Simulation summary

RPBE//r2SCAN+rVV10 run on CoSi₂(111) (bare, Si-Co-Si termination), reaction RuO4 → RuO3* + O* (with further changes of bonds), 1.10 nm² cell (remark: r2SCAN+rVV10 missed its lab check on barriers; a higher saddle may lie on the way; a structure isn't fully relaxed; other bonds change too) finished: saddle-point energy relative to the isolated reactants = -4.23 eV, largest step barrier relative to a minimum on the path = 0.34 eV